Relaxed structures from a DFT study of these cases:
- Ca on Ga's site with added H near the interface of Al2O3 on GaN(0001)
- Ca on Ga's site near the interface of Al2O3 on GaN(0001)

They can include metastable forms and reference structures, such as a clean host or a free molecule. Learned potentials proposed many of the starting structures, and made any amorphous part.

A periodic cell (Al52CaGa74H5N75O79, charge +2), relaxed in r2SCAN:
286
Lattice="11.4785 0 0 -0.4415 11.47 0 -0.3313 -0.3754 23.6772" pbc="T T T"
N 2.529 4.009 0.044
N 7.861 5.499 0.033
N 0.795 10.087 0.031
N 8.741 2.462 0.101
N 10.949 4.787 0.098
N 6.968 8.553 0.142
N 6.548 0.172 0.206
N 0.336 1.688 0.175
N 4.755 6.266 0.155
N 1.684 7.067 0.233
N 3.91 9.363 0.173
N 10.046 7.836 0.294
N 9.159 10.895 0.279
Ga 5.168 1.484 0.632
Ga 2.161 2.201 0.659
Ga 10.476 3.015 0.743
Ga 7.355 3.741 0.655
Ga 4.312 4.47 0.713
Ga 2.545 10.622 0.717
Ga 8.303 0.738 0.831
Ga 1.221 5.245 0.756
Ga 9.578 6.004 0.781
Ga 6.557 6.753 0.754
Ga 3.483 7.571 0.788
Ga 0.345 8.361 0.821
Ga 5.673 9.831 0.797
Ga 10.972 11.338 0.783
Ga 8.685 9.09 0.867
N 5.211 1.443 2.624
N 2.125 2.208 2.638
N 10.509 2.976 2.704
N 7.407 3.73 2.663
N 4.323 4.492 2.679
N 1.228 5.266 2.706
N 9.62 6.012 2.736
N 6.54 6.788 2.717
N 3.446 7.554 2.727
N 5.662 9.855 2.737
N 2.545 10.611 2.688
N 10.966 11.377 2.736
N 8.297 0.697 2.762
N 0.363 8.336 2.763
N 8.729 9.094 2.791
Ga 6.521 0.181 3.342
Ga 3.459 0.931 3.267
Ga 0.367 1.706 3.323
Ga 5.651 3.213 3.301
Ga 2.562 3.991 3.302
Ga 7.851 5.499 3.342
Ga 4.775 6.27 3.333
Ga 3.886 9.344 3.332
Ga 8.738 2.485 3.355
Ga 10.951 4.75 3.367
Ga 1.684 7.038 3.363
Ga 10.062 7.8 3.363
Ga 6.967 8.566 3.385
Ga 0.806 10.112 3.409
Ga 9.186 10.883 3.375
N 3.476 0.937 5.21
N 6.533 0.173 5.294
N 0.383 1.724 5.292
N 8.754 2.468 5.321
N 5.653 3.227 5.265
N 2.562 4.016 5.26
N 10.947 4.749 5.33
N 7.854 5.516 5.294
N 4.771 6.291 5.29
N 1.68 7.027 5.306
N 10.056 7.799 5.305
N 6.98 8.582 5.329
N 3.895 9.333 5.276
N 9.186 10.88 5.321
N 0.792 10.115 5.379
Ga 2.182 2.221 5.811
Ga 5.213 1.45 5.918
Ga 7.408 3.744 5.928
Ga 4.328 4.508 5.902
Ga 6.536 6.795 5.937
Ga 3.435 7.563 5.933
Ga 5.646 9.863 5.941
Ga 2.606 10.643 5.915
Ga 11.373 -0.036 5.969
Ga 8.292 0.68 5.951
Ga 10.52 2.967 5.971
Ga 1.228 5.257 5.97
Ga 9.61 6.025 5.96
Ga 0.339 8.283 5.968
Ga 8.756 9.088 5.952
N 2.331 2.199 7.784
N 2.802 10.686 7.796
N 11.229 0.066 7.88
N 8.265 0.674 7.907
N 5.256 1.479 7.864
H 1.462 1.683 7.886
N 10.45 3.005 7.946
N 7.383 3.761 7.878
N 4.301 4.508 7.85
N 1.212 5.196 7.944
N 9.566 5.99 7.91
N 6.532 6.803 7.883
N 3.422 7.556 7.886
N 0.298 8.073 7.856
N 8.774 9.064 7.909
N 5.681 9.858 7.889
Ga 6.516 0.183 8.549
Ga 8.644 2.474 8.534
Ga 5.629 3.25 8.498
Ga 2.576 3.979 8.544
Ga 4.765 6.29 8.485
Ga 6.996 8.583 8.519
Ga 3.915 9.333 8.524
Ga 3.57 0.895 8.576
Ga 10.888 4.77 8.601
Ga 7.824 5.523 8.567
Ga 1.677 6.996 8.571
Ga 10.065 7.733 8.591
Ga 9.128 10.845 8.572
Ca 0.832 10.085 8.666
Ga -0.174 1.609 8.88
N 5.612 3.242 10.421
N 4.77 6.305 10.407
N 6.985 8.652 10.445
N 6.47 0.238 10.493
N 3.375 0.895 10.524
N 8.723 2.445 10.475
N 2.58 3.946 10.491
N 7.798 5.523 10.526
N 10.063 7.737 10.549
N 3.838 9.364 10.469
N 9.208 10.875 10.531
N 10.858 4.744 10.571
N 1.688 7.006 10.561
N 0.271 1.628 10.719
N 0.787 9.979 10.916
Ga 1.212 5.199 11.027
Ga 7.365 3.715 11.062
Ga 4.362 4.543 11.076
Ga 6.496 6.859 11.089
Ga 3.477 7.577 11.091
Ga 8.767 9.092 11.116
Ga 5.624 9.911 11.063
Ga 8.255 0.661 11.189
Ga 5.129 1.511 11.174
Ga 2.108 2.191 11.208
Ga 10.412 2.974 11.238
Ga 9.512 6.021 11.305
Ga 2.543 10.588 11.308
Ga 0.325 8.187 11.351
Ga -0.563 11.239 11.442
H 8.305 0.598 12.72
O 6.598 7.388 12.842
O 4.767 1.937 12.935
O 7.304 3.353 12.87
O 4.772 4.769 12.907
O 1.093 5.017 12.85
O 3.899 7.512 12.883
O 9.09 8.966 12.94
O 5.34 9.998 12.873
O 1.819 2.432 13.034
O 10.366 3.012 13.13
O 9.037 6.127 13.155
O 0.208 7.817 13.224
O -0.305 10.767 13.235
O 2.577 10.846 13.164
Al 8.153 7.675 13.692
Al 5.595 3.295 13.755
Al 0.502 3.589 13.822
Al 5.313 8.386 13.82
Al 8.68 2.904 13.943
Al 4.051 6.068 13.909
Al 0.851 6.359 13.982
Al 4.195 10.894 13.965
Al 10.564 9.188 14.159
Al 1.153 11.126 14.415
Al 2.846 2.382 14.515
O 8.655 1.311 14.763
O 2.461 6.171 14.75
O -0.274 5.217 14.858
Al 9.352 5.736 14.945
O 6.971 8.626 14.862
O 5.533 0.498 15.017
O 4.133 3.57 14.995
O 4.291 9.426 14.988
O 5.092 6.855 15.065
O 9.631 7.633 15.122
O 6.683 2.977 15.21
O 8.969 4.031 15.212
O 3.044 0.746 15.255
O 0.444 0.762 15.286
O 1.381 3.132 15.345
O 0.708 9.573 15.262
O 9.436 10.256 15.276
Al 10.16 0.518 15.413
Al 7.028 1.172 15.609
O 7.54 5.959 15.679
Al 7.942 9.652 15.969
Al 6.5 7.326 16.144
Al 7.447 4.238 16.298
Al 4.495 0.862 16.516
Al 2.477 6.525 16.483
O 7.222 11.098 16.58
Al 0.641 2.034 16.674
Al 4.315 3.963 16.727
Al -0.107 5.157 16.663
Al 4.101 9.188 16.68
O 10.314 1.569 16.827
O 0.758 6.672 16.776
O 2.653 8.225 16.856
Al 0.96 8.949 16.897
O 9.76 5.843 16.984
Al 9.584 7.622 17.055
O 7.945 8.284 17.107
O 6.144 1.473 17.214
O 3.794 2.376 17.295
O 5.897 4.531 17.354
O 3.187 5.211 17.411
O 5.337 8.063 17.363
O 0.134 3.661 17.525
O 10.736 8.901 17.454
O 3.995 10.775 17.477
O 8.481 3.851 17.788
Al 7.107 0.374 18.095
Al 9.474 2.46 18.054
O 1.504 1.436 18.172
O 1.538 9.821 18.462
Al 9.053 5.375 18.719
O 8.467 1.175 18.774
Al 3.28 2.317 18.984
O 9.672 7.215 19.03
Al 5.07 7.681 19.072
Al 10.274 9.333 19.123
Al 1.536 -0.036 19.19
Al 5.879 4.639 19.184
O 5.9 10.794 19.272
O -0.631 11.045 19.295
Al 0.313 3.474 19.38
O 2.149 3.686 19.415
Al 2.911 5.338 19.374
O 4.634 6.013 19.413
O 1.637 6.647 19.423
O 3.744 8.813 19.446
O 8.685 10.136 19.378
Al 4.092 10.652 19.375
O 10.532 2.227 19.479
O 10.688 4.961 19.492
O 3.389 0.592 19.604
Al 9.861 0.514 19.683
O 4.814 3.265 19.666
O 7.513 5.22 19.706
Al 1.934 8.448 19.651
Al -0.219 6.679 19.842
O 6.503 8.094 19.94
Al 7.115 9.688 19.867
O 0.099 8.512 20.093
O 1.577 -0.294 21.132
O 6.725 2.066 21.342
O 0.518 3.6 21.311
O 3.025 5.171 21.303
O 3.979 10.623 21.332
O 9.332 0.642 21.416
O 3.407 2.283 21.542
Al 5.238 2.935 21.526
O 5.796 4.767 21.533
O 2.033 8.633 21.474
O 8.943 3.859 21.571
Al 7.59 5.135 21.632
O 10.789 6.329 21.579
O 7.237 9.762 21.64
Al 3.16 0.454 21.656
O 8.021 6.919 21.73
O 4.835 7.642 21.74
Al 2.23 3.647 21.81
O 10.022 9.268 21.752
Al 0.471 9.585 21.756
Al 8.342 2.136 21.885
Al 10.595 4.52 21.878
Al 6.633 8.069 21.875
Al 4.476 5.899 21.966
Al 3.664 8.998 21.988
Al 9.624 7.533 22.141
Al 8.762 10.485 22.131
H -0.025 1.288 22.831
H 6.258 -0.235 22.862
H 1.346 6.729 22.89
N 3.095 0.509 23.639
N 5.266 2.865 23.632

A periodic cell (Al52CaGa74H5N75O79, charge +2), relaxed in r2SCAN:
286
Lattice="11.4785 0 0 -0.4415 11.47 0 -0.3313 -0.3754 23.6772" pbc="T T T"
N 7.855 5.498 0.035
N 0.788 10.088 0.034
N 8.732 2.461 0.099
N 2.521 4.008 0.063
N 10.945 4.788 0.101
N 6.96 8.551 0.142
N 6.535 0.174 0.212
N 0.327 1.688 0.174
N 4.748 6.262 0.154
N 1.678 7.063 0.238
N 3.901 9.366 0.183
N 10.04 7.834 0.288
N 9.148 10.892 0.278
Ga 5.156 1.485 0.646
Ga 2.15 2.199 0.668
Ga 10.467 3.015 0.741
Ga 7.347 3.74 0.654
Ga 4.303 4.47 0.729
Ga 2.537 10.626 0.727
Ga 8.292 0.738 0.828
Ga 1.214 5.242 0.772
Ga 9.571 6.004 0.78
Ga 6.549 6.75 0.754
Ga 3.478 7.569 0.787
Ga 0.337 8.358 0.816
Ga 5.669 9.83 0.8
Ga 10.96 11.339 0.778
Ga 8.678 9.086 0.863
N 5.19 1.444 2.644
N 2.107 2.208 2.644
N 10.497 2.976 2.701
N 7.395 3.729 2.663
N 4.304 4.488 2.699
N 1.224 5.26 2.722
N 9.611 6.011 2.735
N 6.529 6.784 2.72
N 3.439 7.551 2.729
N 5.657 9.855 2.742
N 2.535 10.619 2.71
N 10.95 11.376 2.731
N 8.28 0.696 2.761
N 0.354 8.328 2.76
N 8.721 9.089 2.787
Ga 6.506 0.184 3.349
Ga 3.434 0.951 3.293
Ga 0.353 1.706 3.329
Ga 5.643 3.216 3.309
Ga 2.546 3.974 3.339
Ga 7.843 5.495 3.343
Ga 4.766 6.266 3.34
Ga 3.884 9.339 3.323
Ga 8.728 2.483 3.353
Ga 10.942 4.749 3.369
Ga 1.678 7.035 3.365
Ga 10.052 7.797 3.362
Ga 6.963 8.562 3.384
Ga 0.78 10.107 3.387
Ga 9.169 10.882 3.369
N 6.506 0.179 5.307
N 3.427 0.959 5.255
N 0.347 1.715 5.282
N 8.739 2.467 5.313
N 5.646 3.233 5.275
N 2.541 3.979 5.304
N 10.942 4.754 5.326
N 7.849 5.512 5.296
N 4.762 6.285 5.299
N 1.678 7.025 5.31
N 10.048 7.798 5.306
N 6.976 8.575 5.33
N 3.886 9.335 5.276
N 9.159 10.877 5.311
N 0.759 10.1 5.37
Ga 2.55 10.627 5.791
Ga 5.19 1.471 5.923
Ga 7.409 3.74 5.94
Ga 4.311 4.5 5.915
Ga 6.532 6.788 5.941
Ga 3.432 7.559 5.932
Ga 5.655 9.852 5.933
Ga 11.338 -0.04 5.969
Ga 8.278 0.682 5.954
Ga 2.096 2.202 5.957
Ga 10.503 2.973 5.971
Ga 1.223 5.253 5.98
Ga 9.604 6.024 5.961
Ga 0.326 8.266 5.969
Ga 8.752 9.09 5.962
H 3.901 11.04 7.415
N 2.98 10.75 7.736
N 11.263 0.063 7.864
N 8.269 0.677 7.905
N 5.202 1.48 7.886
N 2.087 2.195 7.928
N 10.501 2.993 7.929
N 7.422 3.741 7.886
N 4.315 4.499 7.862
N 1.226 5.216 7.949
N 9.584 6.003 7.908
N 6.546 6.805 7.886
N 3.427 7.548 7.89
N 0.321 8.107 7.866
N 8.797 9.087 7.913
N 5.689 9.859 7.896
Ga 8.74 2.452 8.539
Ga 5.663 3.25 8.504
Ga 4.782 6.275 8.492
Ga 7.03 8.595 8.518
Ga 6.529 0.203 8.568
Ga 3.463 1.064 8.65
Ga 0.311 1.707 8.636
Ga 2.578 3.97 8.556
Ga 10.902 4.762 8.587
Ga 7.844 5.516 8.566
Ga 1.677 6.999 8.586
Ga 10.081 7.755 8.594
Ga 3.983 9.25 8.586
Ca 0.941 10.134 8.566
Ga 9.189 10.896 8.577
N 5.636 3.246 10.422
N 4.787 6.311 10.409
N 7.002 8.654 10.444
N 6.488 0.236 10.503
N 8.741 2.441 10.474
N 2.606 3.961 10.512
N 7.816 5.522 10.521
N 10.079 7.737 10.548
N 3.851 9.359 10.494
N 9.228 10.879 10.527
N 3.391 0.909 10.566
N 0.347 1.634 10.633
N 10.876 4.739 10.555
N 1.701 7.01 10.565
N 0.815 9.984 10.819
Ga 1.221 5.202 11.028
Ga 7.394 3.713 11.063
Ga 4.381 4.547 11.084
Ga 6.517 6.86 11.087
Ga 3.484 7.562 11.115
Ga 8.787 9.103 11.109
Ga 5.651 9.911 11.077
Ga 8.285 0.664 11.187
Ga 5.16 1.518 11.188
Ga 2.113 2.211 11.249
Ga 10.468 2.927 11.161
Ga 9.532 6.014 11.298
Ga 0.339 8.214 11.33
Ga 2.542 10.593 11.311
Ga -0.519 11.273 11.363
H 8.312 0.59 12.718
O 6.605 7.386 12.838
O 4.81 1.942 12.936
O 7.319 3.364 12.876
O 4.784 4.777 12.91
O 1.096 5.033 12.851
O 3.893 7.491 12.9
O 9.095 8.968 12.932
O 5.349 9.976 12.88
O 1.825 2.46 13.076
O 10.382 3.004 13.083
O 9.039 6.127 13.142
O 0.223 7.845 13.215
O -0.28 10.774 13.174
O 2.589 10.859 13.163
Al 8.161 7.678 13.686
Al 5.602 3.31 13.755
Al 0.483 3.605 13.817
Al 5.315 8.358 13.827
Al 8.717 2.9 13.904
Al 4.032 6.045 13.938
Al 0.839 6.372 13.978
Al 4.206 10.867 13.961
Al 10.574 9.214 14.121
Al 1.142 11.174 14.376
Al 2.808 2.431 14.583
O 8.64 1.322 14.752
O -0.299 5.219 14.834
O 2.437 6.188 14.773
Al 9.335 5.73 14.932
O 6.972 8.617 14.863
O 5.514 0.485 15.02
O 4.107 3.624 14.996
O 4.28 9.404 14.988
O 5.097 6.842 15.065
O 9.64 7.625 15.112
O 0.405 0.804 15.224
O 6.645 2.982 15.229
O 8.973 4.011 15.199
O 9.433 10.248 15.249
O 3.006 0.783 15.274
O 0.711 9.639 15.255
Al 10.131 0.509 15.396
O 1.331 3.174 15.386
Al 7.011 1.177 15.603
O 7.535 5.943 15.657
Al 7.947 9.644 15.967
Al 6.506 7.313 16.144
Al 7.453 4.226 16.298
Al 4.48 0.855 16.514
Al 2.424 6.505 16.518
Al -0.152 5.073 16.641
O 7.232 11.099 16.57
Al 0.602 1.996 16.671
Al 4.334 3.981 16.733
Al 4.075 9.164 16.679
O 10.297 1.468 16.861
O 0.737 6.529 16.863
O 2.591 8.226 16.856
Al 0.973 9.092 16.906
O 9.733 5.825 16.973
Al 9.615 7.61 17.035
O 7.962 8.27 17.099
O 6.13 1.455 17.213
O 3.797 2.389 17.282
O 5.911 4.543 17.367
O 3.214 5.223 17.429
O 5.324 8.05 17.358
O 10.761 8.903 17.444
O -0.003 3.578 17.536
O 3.969 10.762 17.465
O 8.482 3.831 17.787
Al 7.119 0.377 18.09
Al 9.516 2.462 18.054
O 1.498 1.421 18.153
O 1.55 9.862 18.483
Al 9.051 5.367 18.707
O 8.463 1.189 18.783
Al 3.271 2.324 18.966
O 9.69 7.223 19.014
Al 5.064 7.679 19.072
Al 10.262 9.313 19.12
Al 1.52 -0.016 19.216
Al 5.88 4.643 19.194
O 5.89 10.794 19.258
O -0.641 11.029 19.308
Al 0.296 3.464 19.397
O 2.124 3.686 19.379
Al 2.912 5.33 19.377
O 4.636 6.015 19.439
O 1.654 6.649 19.449
O 3.739 8.815 19.436
O 8.673 10.127 19.366
Al 4.079 10.657 19.363
O 10.536 2.203 19.514
O 10.684 4.956 19.494
O 3.385 0.608 19.607
Al 9.848 0.502 19.682
O 4.796 3.274 19.665
O 7.518 5.219 19.707
Al 1.934 8.45 19.653
Al -0.205 6.673 19.826
O 6.495 8.094 19.94
Al 7.101 9.691 19.865
O 0.104 8.514 20.087
O 1.569 -0.278 21.143
O 6.713 2.071 21.346
O 0.52 3.604 21.319
O 3.024 5.152 21.306
O 3.972 10.627 21.33
O 9.316 0.633 21.418
Al 5.226 2.938 21.527
O 5.797 4.765 21.533
O 2.03 8.648 21.477
O 3.401 2.288 21.556
O 8.942 3.858 21.576
Al 7.59 5.133 21.631
O 10.789 6.331 21.571
O 7.227 9.761 21.639
Al 3.159 0.46 21.66
O 8.016 6.919 21.729
O 4.825 7.645 21.747
O 10.017 9.266 21.748
Al 2.225 3.645 21.838
Al 0.465 9.591 21.753
Al 8.335 2.132 21.879
Al 10.593 4.524 21.879
Al 6.626 8.068 21.873
Al 4.472 5.898 21.959
Al 3.658 9.005 21.996
Al 9.622 7.53 22.134
Al 8.753 10.479 22.131
H -0.03 1.289 22.83
H 6.239 -0.23 22.867
H 1.338 6.716 22.894
N 3.086 0.51 23.647
N 5.255 2.866 23.645

A periodic cell (Al52CaGa74H5N75O79, charge +3, net moment 1 μB), relaxed in r2SCAN:
286
Lattice="11.4785 0 0 -0.4415 11.47 0 -0.3313 -0.3754 23.6772" pbc="T T T"
N 7.862 5.505 0.034
N 0.796 10.093 0.031
N 8.74 2.468 0.097
N 2.526 4.012 0.057
N 10.95 4.794 0.098
N 6.966 8.556 0.143
N 6.541 0.178 0.214
N 0.334 1.692 0.172
N 4.752 6.27 0.152
N 1.685 7.07 0.238
N 3.907 9.371 0.176
N 10.047 7.841 0.29
N 9.157 10.896 0.276
Ga 5.158 1.49 0.645
Ga 7.354 3.748 0.647
Ga 2.156 2.204 0.665
Ga 10.475 3.021 0.737
Ga 4.302 4.482 0.722
Ga 2.543 10.631 0.723
Ga 8.302 0.743 0.821
Ga 1.219 5.251 0.766
Ga 9.578 6.013 0.779
Ga 6.552 6.757 0.754
Ga 3.482 7.58 0.791
Ga 0.343 8.368 0.818
Ga 5.67 9.833 0.798
Ga 10.969 11.343 0.778
Ga 8.683 9.092 0.864
N 5.196 1.449 2.647
N 2.114 2.213 2.641
N 10.507 2.982 2.698
N 7.406 3.737 2.653
N 4.305 4.502 2.69
N 1.231 5.269 2.717
N 9.618 6.019 2.734
N 6.533 6.79 2.719
N 3.443 7.568 2.733
N 5.657 9.855 2.74
N 2.545 10.626 2.699
N 10.964 11.379 2.731
N 8.296 0.7 2.753
N 0.362 8.339 2.761
N 8.726 9.095 2.788
Ga 6.524 0.18 3.328
Ga 3.433 0.946 3.297
Ga 0.362 1.708 3.33
Ga 8.738 2.489 3.345
Ga 5.65 3.233 3.281
Ga 2.55 3.98 3.334
Ga 7.851 5.503 3.339
Ga 4.767 6.279 3.34
Ga 3.881 9.357 3.348
Ga 10.95 4.755 3.365
Ga 1.684 7.044 3.369
Ga 10.063 7.805 3.364
Ga 6.966 8.568 3.387
Ga 0.805 10.115 3.406
Ga 9.187 10.884 3.369
N 5.654 3.266 5.249
N 6.532 0.18 5.283
N 3.44 0.97 5.259
N 0.356 1.718 5.285
N 8.745 2.473 5.304
N 2.54 3.99 5.298
N 10.946 4.76 5.321
N 7.852 5.519 5.292
N 4.758 6.3 5.298
N 1.68 7.037 5.313
N 10.057 7.805 5.307
N 6.974 8.585 5.332
N 3.883 9.359 5.299
N 9.18 10.878 5.312
N 0.796 10.114 5.369
Ga 5.222 1.494 5.793
Ga 8.298 0.685 5.938
Ga 7.415 3.747 5.926
Ga 4.305 4.517 5.901
Ga 6.531 6.797 5.936
Ga 3.43 7.581 5.944
Ga 5.648 9.869 5.944
Ga 2.581 10.66 5.945
Ga 11.371 -0.049 5.968
Ga 2.106 2.212 5.951
Ga 10.508 2.979 5.96
Ga 1.223 5.267 5.978
Ga 9.607 6.031 5.954
Ga 0.337 8.295 5.973
Ga 8.754 9.093 5.958
H 4.691 0.498 7.602
N 5.223 1.374 7.816
N 4.301 4.495 7.849
N 2.792 10.751 7.848
N 11.275 0.057 7.866
N 8.296 0.675 7.89
N 2.067 2.219 7.929
N 10.486 3 7.918
N 7.379 3.703 7.874
N 1.221 5.226 7.948
N 9.561 5.982 7.901
N 6.537 6.794 7.879
N 3.426 7.583 7.899
N 0.3 8.097 7.866
N 8.786 9.078 7.912
N 5.69 9.862 7.898
Ga 8.732 2.451 8.531
Ga 5.617 3.254 8.494
Ga 4.766 6.297 8.484
Ga 7.012 8.58 8.513
Ga 3.918 9.366 8.543
Ga 6.604 0.149 8.586
Ga 0.288 1.722 8.617
Ga 2.566 3.98 8.558
Ga 10.899 4.767 8.581
Ga 7.819 5.495 8.555
Ga 1.68 7.011 8.576
Ga 10.058 7.729 8.582
Ga 9.189 10.883 8.557
Ga 3.246 0.962 8.722
Ca 0.808 10.069 8.747
N 5.615 3.221 10.395
N 4.779 6.305 10.401
N 7.002 8.644 10.44
N 6.487 0.228 10.505
N 8.732 2.435 10.464
N 2.597 3.961 10.513
N 10.872 4.744 10.549
N 7.802 5.505 10.511
N 10.071 7.728 10.545
N 3.836 9.37 10.493
N 9.219 10.871 10.515
N 3.361 0.905 10.614
N 0.337 1.649 10.627
N 1.691 7.023 10.57
Ga 7.38 3.696 11.049
Ga 1.218 5.204 11.028
Ga 4.376 4.542 11.074
Ga 6.511 6.847 11.078
Ga 3.489 7.566 11.104
Ga 8.784 9.091 11.108
Ga 5.649 9.89 11.066
N 0.788 9.984 11.064
Ga 8.277 0.664 11.188
Ga 5.156 1.506 11.181
Ga 10.451 2.945 11.154
Ga 2.103 2.23 11.274
Ga 9.515 5.996 11.292
Ga -0.15 -0.114 11.36
Ga 0.306 8.129 11.387
Ga 2.6 10.591 11.379
H 8.346 0.577 12.716
O 1.087 5.019 12.85
O 6.617 7.372 12.828
O 4.818 1.93 12.927
O 7.311 3.349 12.861
O 4.791 4.763 12.896
O 3.906 7.487 12.892
O 9.121 8.953 12.929
O 5.377 9.963 12.875
O 1.817 2.452 13.09
O 10.371 2.994 13.074
O 9.049 6.119 13.142
O -0.201 10.736 13.114
O 2.629 10.852 13.214
O 0.228 7.812 13.253
Al 5.6 3.299 13.749
Al 8.168 7.666 13.677
Al 0.466 3.594 13.822
Al 5.334 8.338 13.823
Al 8.705 2.897 13.899
Al 4.05 6.036 13.925
Al 0.855 6.338 14.006
Al 4.26 10.843 13.971
Al 10.58 9.152 14.163
Al 1.187 11.175 14.417
Al 2.801 2.435 14.598
O 8.632 1.319 14.747
O -0.296 5.19 14.837
O 2.462 6.164 14.767
Al 9.343 5.72 14.937
O 6.99 8.605 14.852
O 5.504 0.495 15.028
O 4.109 3.618 14.992
O 4.322 9.39 14.995
O 5.115 6.828 15.056
O 9.66 7.624 15.115
O 0.38 0.793 15.171
O 6.646 2.982 15.222
O 8.971 4.003 15.194
O 9.442 10.248 15.224
O 2.979 0.793 15.311
O 0.709 9.633 15.256
Al 10.113 0.509 15.403
O 1.323 3.166 15.39
Al 7.009 1.181 15.607
O 7.553 5.943 15.658
Al 7.956 9.639 15.956
Al 6.517 7.308 16.143
Al 7.457 4.223 16.296
Al 4.479 0.857 16.528
Al 2.447 6.506 16.507
Al -0.136 5.076 16.645
O 7.246 11.099 16.56
Al 0.606 1.991 16.665
Al 4.341 3.983 16.729
Al 4.093 9.162 16.686
O 0.747 6.552 16.808
O 2.61 8.225 16.843
O 10.309 1.472 16.855
Al 0.979 9.063 16.906
O 9.748 5.82 16.971
Al 9.617 7.604 17.049
O 7.97 8.271 17.093
O 6.138 1.452 17.217
O 3.807 2.395 17.287
O 5.917 4.547 17.36
O 3.215 5.22 17.427
O 5.336 8.04 17.358
O 10.762 8.902 17.44
O 0.012 3.583 17.541
O 3.977 10.76 17.467
O 8.488 3.83 17.784
Al 7.131 0.371 18.087
O 1.505 1.409 18.133
Al 9.524 2.463 18.054
O 1.554 9.85 18.476
Al 9.056 5.362 18.708
O 8.475 1.187 18.776
Al 3.288 2.328 18.972
O 9.693 7.215 19.008
Al 5.073 7.677 19.074
Al 10.272 9.323 19.116
Al 1.531 -0.02 19.204
Al 5.886 4.645 19.187
O 5.901 10.791 19.255
O -0.632 11.033 19.303
Al 0.303 3.464 19.4
O 2.133 3.681 19.385
Al 2.915 5.331 19.374
O 4.64 6.013 19.438
O 1.651 6.648 19.431
O 3.746 8.813 19.434
O 8.682 10.129 19.367
Al 4.09 10.656 19.365
O 10.544 2.203 19.511
O 10.688 4.955 19.501
O 3.392 0.609 19.602
Al 9.857 0.504 19.682
O 4.81 3.275 19.665
O 7.522 5.219 19.705
Al 1.938 8.448 19.651
Al -0.205 6.675 19.83
O 6.505 8.093 19.94
Al 7.111 9.69 19.864
O 0.106 8.514 20.085
O 1.578 -0.279 21.136
O 0.523 3.603 21.32
O 3.026 5.159 21.302
O 3.979 10.629 21.326
O 9.323 0.637 21.417
O 6.716 2.068 21.355
Al 5.231 2.943 21.521
O 5.801 4.768 21.537
O 2.034 8.643 21.473
O 3.409 2.291 21.551
O 8.944 3.862 21.574
Al 7.595 5.138 21.625
O 10.795 6.335 21.573
O 7.234 9.763 21.639
Al 3.165 0.462 21.652
O 8.023 6.922 21.729
O 4.833 7.648 21.744
O 10.025 9.271 21.749
Al 0.471 9.592 21.748
Al 2.23 3.647 21.827
Al 8.342 2.136 21.874
Al 10.596 4.528 21.871
Al 6.633 8.07 21.87
Al 4.476 5.903 21.953
Al 3.664 9.006 21.987
Al 9.628 7.536 22.134
Al 8.76 10.482 22.127
H -0.023 1.293 22.827
H 6.242 -0.224 22.868
H 1.346 6.728 22.894
N 3.093 0.515 23.643
N 5.261 2.871 23.646
